Simulation summary

compound	system	functional	remark	result
clean AlAs(110)	reaction Al(CH3)3(g) → Al(CH3)2* + CH3* (dissociative adsorption; Al(CH3)2 goes to the As atom and CH3 to the Al atom) at two bonded surface atoms (bare Al and bare As), 1.36 nm² cell	RPBE//r²SCAN+rVV10	not checked against measurements	adsorption energy before reaction (negative if bound) -0.31 eV; reaction energy (from the separated reactants to the product) -0.36 eV
α-cristobalite SiO2(101) with 4.9 F per nm²	etch step (*O)3SiF + H2O(g) → (*O)2SiF(OH) + *OH (H2O breaking the Si-O back bond), 1.63 nm² cell	HSE06-D3(BJ)//r²SCAN+rVV10	not checked against measurements	adsorption energy before reaction (negative if bound) -0.26 eV; reaction energy (from the separated reactants to the product) 0.43 eV; reaction energy (from the separated reactants to the product, at the best site found) -0.05 eV